DFT results

Calculations on monoclinic Sr2PtZn2 (C2/m, no. 12) with DFT-r2SCAN yield a resistivity–mean free path product along the worst axis of 29.8 ×10⁻¹⁶ Ω m².

With DFT-r2SCAN, we obtain for trigonal CrCoAs2 (P-3m1, no. 164) a resistivity–mean free path product along the worst axis of 18.2 ×10⁻¹⁶ Ω m² and a charge-current spin polarization P_j of 52 %.

Calculations on tetragonal ordered MnCoPdGa0.5Al0.5 (P-4m2, no. 115) with DFT-r2SCAN yield a resistivity–mean free path product along the worst axis of 13.6 ×10⁻¹⁶ Ω m² and a charge-current spin polarization P_j of 92 %.

With DFT-r2SCAN, we obtain for orthorhombic Y2Pd3 (Cmce, no. 64) a resistivity–mean free path product along the worst axis of 25.4 ×10⁻¹⁶ Ω m².

Calculations on monoclinic Sr8NiCu2 (C2/m, no. 12) with r²SCAN+rVV10 yield a resistivity–mean free path product along the worst axis of 60.1 ×10⁻¹⁶ Ω m² and a charge-current spin polarization P_j of -37 %.

With DFT-r2SCAN, we obtain for Ti3FeAs2 (P-4m2) a resistivity–mean free path product along the worst axis of 27.9 ×10⁻¹⁶ Ω m².

Calculations on triclinic Zr7N8 (P-1, no. 2) with DFT-r2SCAN yield a resistivity–mean free path product along the worst axis of 22.8 ×10⁻¹⁶ Ω m².

With DFT-r2SCAN, we obtain for tetragonal LaNi2Bi2 (P4/nmm, no. 129) a resistivity–mean free path product along the worst axis of 32.1 ×10⁻¹⁶ Ω m².

With DFT-r2SCAN, we obtain for Y2CuAl7 (P4mm) a resistivity–mean free path product along the worst axis of 25.9 ×10⁻¹⁶ Ω m².

Calculations on BaCrSe3 (C2221) with r²SCAN+rVV10 yield a resistivity–mean free path product along the worst axis of 177 ×10⁻¹⁶ Ω m².

With r²SCAN+rVV10, we obtain for orthorhombic SrSb2 (Cmm2, no. 35) a resistivity–mean free path product along the worst axis of 62.8 ×10⁻¹⁶ Ω m².

With DFT-r2SCAN, we obtain for Sr3InGaSn2 (Imm2) a resistivity–mean free path product along the worst axis of 223 ×10⁻¹⁶ Ω m².

Calculations on La2Pt3ZnSi4 (P-4m2) with DFT-r2SCAN yield a resistivity–mean free path product along the worst axis of 47.7 ×10⁻¹⁶ Ω m².

With DFT-r2SCAN, we obtain for hexagonal Ca5Bi3O12 (P-62m, no. 189) a resistivity–mean free path product along the worst axis of 83.2 ×10⁻¹⁶ Ω m².

With DFT-r2SCAN, we obtain for tetragonal Fe2As (P4/nmm, no. 129) a resistivity–mean free path product along the worst axis of 29.1 ×10⁻¹⁶ Ω m².

Calculations on Nb4GaC2S (P-6m2) with DFT-r2SCAN yield a resistivity–mean free path product along the worst axis of 64.7 ×10⁻¹⁶ Ω m².